Calculations on AlCd2AgTe4 (I-42m, No. 121) (biaxially strained by +1.5% in the (001) plane) with DFT (LDA) yield a strain energy Es of 1.954 meV atom⁻¹ and an average of the two in-plane principal stresses (tension taken as positive) of 0.701 GPa.
Calculations on Zn3Cd2S2Te3 (R3m, No. 160) (biaxially strained by +1.6% in the (0001) plane) with PET-OMat-S+D3(BJ) (machine-learned potential) yield a strain energy Es of 4.047 meV atom⁻¹ and an average of the two in-plane principal stresses (tension taken as positive) of 1.452 GPa.
With rVV10, we obtain for Bi2SrO4 (C2/m, No. 12) (biaxially strained by +0.75% in the (100) plane) a strain energy Es of 0.517 meV atom⁻¹ and an average of the two in-plane principal stresses (tension taken as positive) of 0.596 GPa.
Calculations on AuSiAs (R3m, No. 160) (+1.5% axial strain in the [11-20] direction) with DFT-PBEsol yield a strain energy Es of 1.414 meV atom⁻¹ and a σ (uniaxial, tension positive) of 1.346 GPa.